{"compound": "thallium yttrium sulfide Tl5Y3S12", "space_group": "C2, #5", "method": "r2SCAN meta-GGA", "formation energy from the elements [eV per atom]": -1.0}
{"compound": "Fe2NiSiO6", "space_group": "C2/m, #12", "method": "r2SCAN+U", "density [g/cm3]": 4.84, "formation energy with respect to competing phases [meV atom⁻¹]": 73}
{"compound": "calcium hafnium oxide Ca3HfO5", "space_group": "P-1, #2", "method": "r2SCAN meta-GGA", "formation energy from the elements [eV per atom]": -3.4}
{"compound": "MoCo3Ni3 intermetallic", "space_group": "P4mm, #99", "method": "r2SCAN meta-GGA", "remark": "the magnetic order is undecided", "net magnetization [μ_B/atom]": 0.8}